Simulation summary

Crystal & Space group & Theory & Bulk modulus K [GPa] \\
\hline
Ti₂OTe₂ & I4/mmm & r2SCAN+D4 & 39 \\
AgBe₃AlO₅ & P3̄m1 & DFT (r2SCAN) & 202 \\